{"compound": "Fm-3m TmN (100) deposited on F-43m BeTe (110)", "method": "r2SCAN+rVV10 with HSE06 band edges", "remark": "4f levels left out", "valence offset (film less substrate) [eV]": -0.108, "conduction offset (film less substrate) [eV]": -1.56}
{"compound": "P4_2/mnm GeO2 (100) deposited on Fdd2 Sr3P4 (100)", "method": "r2SCAN+rVV10 with HSE06 band edges", "valence offset (film less substrate) [eV]": -2.62, "conduction offset (film less substrate) [eV]": -0.372}
{"compound": "R-3m Bi2Te3 (0001) deposited on P-3c1 Mg4Nb2O9 (0001)", "method": "r2SCAN+rVV10 with HSE06 band edges", "valence offset (film less substrate) [eV]": 0.923, "conduction offset (film less substrate) [eV]": -4.06}
{"compound": "C2/c CaAl4O7 (110) deposited on P4/nmm BiOF (001)", "method": "r2SCAN+rVV10 with HSE06 band edges", "valence offset (film less substrate) [eV]": 0.226, "conduction offset (film less substrate) [eV]": 1.90}
{"compound": "Fm-3m HfO2 (110) deposited on Amm2 BaTiO3 (010)", "method": "r2SCAN+rVV10 with HSE06 band edges", "valence offset (film less substrate) [eV]": 0.372, "conduction offset (film less substrate) [eV]": 2.29}
{"compound": "Ibam SiS2(010) on P4/nmm BiOCl(001)", "method": "r2SCAN+rVV10 with HSE06 band edges", "valence offset (film less substrate) [eV]": 1.01, "conduction offset (film less substrate) [eV]": 1.52}
{"compound": "I-42m Cu2ZnGeS4 (001) deposited on Cm AlGa3N4 (010) [wurtzite (11-20)]", "method": "r2SCAN+rVV10 with HSE06 band edges", "valence offset (film less substrate) [eV]": 0.710, "conduction offset (film less substrate) [eV]": -1.36}
{"compound": "P-3m1 CaZn2P2 (0001) deposited on R-3m KHoS2 (0001)", "method": "r2SCAN+rVV10 with HSE06 band edges", "remark": "4f levels left out", "valence offset (film less substrate) [eV]": -0.926, "conduction offset (film less substrate) [eV]": -2.61}
{"compound": "I-4 Cu2ZnSnSe4(100) on Pnma Sb2S3(100)", "method": "r2SCAN+rVV10 with HSE06 band edges", "valence offset (film less substrate) [eV]": 0.742, "conduction offset (film less substrate) [eV]": -0.280}
{"compound": "Fm-3m RbF (100) deposited on Pmc2_1 AlInN2 (100) [wurtzite (11-20)]", "method": "r2SCAN+rVV10 with HSE06 band edges", "valence offset (film less substrate) [eV]": -6.30, "conduction offset (film less substrate) [eV]": -1.07}
{"compound": "Ama2 Sr2GeSe4 (010) deposited on P2/c ScNbO4 (110)", "method": "r2SCAN+rVV10 with HSE06 band edges", "valence offset (film less substrate) [eV]": 2.95, "conduction offset (film less substrate) [eV]": 0.451}
{"compound": "Fd-3m Ge (110) deposited on I-42d CuInSe2 (110)", "method": "r2SCAN+rVV10 with HSE06 band edges", "valence offset (film less substrate) [eV]": 0.743, "conduction offset (film less substrate) [eV]": 0.672, "experiment": "the interface of Ge with CuInSe2: valence band offset = 0.48 eV (Ge's edge is the higher, amorphous Ge on fractured CuInSe2, staggered gaps, photoemission), conduction band offset = 0.25 eV (in size, amorphous Ge on fractured CuInSe2, staggered gaps, photoemission)"}
{"compound": "R3m InSe(0001) on I4/mmm Ba4As2O(001)", "method": "r2SCAN+rVV10 with HSE06 band edges", "valence offset (film less substrate) [eV]": -0.793, "conduction offset (film less substrate) [eV]": -0.801}
{"compound": "R-3c Al2O3 (01-12) deposited on I4/mmm Ba2HfS4 (001)", "method": "r2SCAN+rVV10 with HSE06 band edges", "valence offset (film less substrate) [eV]": -2.17, "conduction offset (film less substrate) [eV]": 4.41}
{"compound": "Fm-3m KCl (100) deposited on R-3m NaRhO2 (10-14)", "method": "r2SCAN+rVV10 with HSE06 band edges", "valence offset (film less substrate) [eV]": -3.17, "conduction offset (film less substrate) [eV]": 0.176}
{"compound": "P-1 In4Sn3O12(01-1) on R-3m B6P(10-11)", "method": "r2SCAN+rVV10 with HSE06 band edges", "valence offset (film less substrate) [eV]": -1.82, "conduction offset (film less substrate) [eV]": -2.24}
{"compound": "P6_3/mmc MoSe2 (0001) deposited on P6_3/mmc BN (0001)", "method": "r2SCAN+rVV10 with HSE06 band edges", "valence offset (film less substrate) [eV]": 1.43, "conduction offset (film less substrate) [eV]": -2.69}
{"compound": "Pnma Na2S5 (011) deposited on P2/c InNbO4 (110)", "method": "r2SCAN+rVV10 with HSE06 band edges", "valence offset (film less substrate) [eV]": 1.93, "conduction offset (film less substrate) [eV]": -0.161}
{"compound": "P6_3mc BeO (11-20) deposited on Pa-3 RuTe2 (100)", "method": "r2SCAN+rVV10 with HSE06 band edges", "valence offset (film less substrate) [eV]": -2.90, "conduction offset (film less substrate) [eV]": 6.00}
{"compound": "I-4 BAsO4 (100) deposited on I4/mmm Ba2HfS4 (001)", "method": "r2SCAN+rVV10 with HSE06 band edges", "valence offset (film less substrate) [eV]": -4.41, "conduction offset (film less substrate) [eV]": 0.712}
{"compound": "Fm-3m Be2C (111) deposited on F-43m GaAs (111)A, lattice match 2", "method": "r2SCAN+rVV10 with HSE06 band edges", "valence offset (film less substrate) [eV]": -0.0379, "conduction offset (film less substrate) [eV]": 0.565}
{"compound": "F-43m CdTe(110) on F-43m InSb(110)", "method": "r2SCAN+rVV10 with HSE06 band edges", "valence offset (film less substrate) [eV]": -0.737, "conduction offset (film less substrate) [eV]": 0.466, "experiment": "the interface of InSb with CdTe: valence band offset = 0.87 eV (in size, (100) face, room temperature deposit, not ordered, abrupt interface, soft X-ray photoemission)"}
{"compound": "F-43m CuBr (110) deposited on Fd-3m Ge (110)", "method": "r2SCAN+rVV10 with HSE06 band edges", "valence offset (film less substrate) [eV]": -1.18, "conduction offset (film less substrate) [eV]": 0.337, "experiment": "the interface of Ge with CuBr: valence band offset = 0.7 eV (Ge's edge is the higher, photoemission), conduction band offset = 1.6 eV (in size, photoemission)"}
{"compound": "I4mm Pb2ZrTiO6 (100) [perovskite (110)] deposited on Pna2_1 BiInO3 (100)", "method": "r2SCAN+rVV10 with HSE06 band edges", "valence offset (film less substrate) [eV]": 0.170}
{"compound": "Pnma Sb2S3(101) on P4mm BaTiO3(100)", "method": "r2SCAN+rVV10 with HSE06 band edges", "valence offset (film less substrate) [eV]": 2.21, "conduction offset (film less substrate) [eV]": 0.711}
{"compound": "P2_1/m ZrSe3 (001) deposited on Fm-3m NaCl (100)", "method": "r2SCAN+rVV10 with HSE06 band edges", "valence offset (film less substrate) [eV]": 1.87, "conduction offset (film less substrate) [eV]": -3.87}
{"compound": "R-3m Al4C3 (0001) deposited on Fm-3m CaO (100)", "method": "r2SCAN+rVV10 with HSE06 band edges", "valence offset (film less substrate) [eV]": 1.91, "conduction offset (film less substrate) [eV]": -1.26}
{"compound": "I4/mmm Ba2PbO4 (001) deposited on F-43m NbRuSb (110), lattice match 2", "method": "r2SCAN+rVV10 with HSE06 band edges", "valence offset (film less substrate) [eV]": -2.11, "conduction offset (film less substrate) [eV]": -0.698}
{"compound": "Fddd Sc2Se3 (111) deposited on R-3m CaCN2 (01-12), lattice match 2", "method": "r2SCAN+rVV10 with HSE06 band edges", "valence offset (film less substrate) [eV]": 0.223, "conduction offset (film less substrate) [eV]": -3.38}
{"compound": "Pmc2_1 ScAlN2 (010) [wurtzite (10-10)] deposited on Pbcn Rh2S3 (001)", "method": "r2SCAN+rVV10 with HSE06 band edges", "valence offset (film less substrate) [eV]": -1.06, "conduction offset (film less substrate) [eV]": 2.01}
{"compound": "F-43m BeSe (110) deposited on I-42d CuInSe2 (101)", "method": "r2SCAN+rVV10 with HSE06 band edges", "valence offset (film less substrate) [eV]": -0.730, "conduction offset (film less substrate) [eV]": 1.86}
{"compound": "F-43m ZrCoBi (110) deposited on Fm-3m KF (100)", "method": "r2SCAN+rVV10 with HSE06 band edges", "valence offset (film less substrate) [eV]": 6.80, "conduction offset (film less substrate) [eV]": -0.308}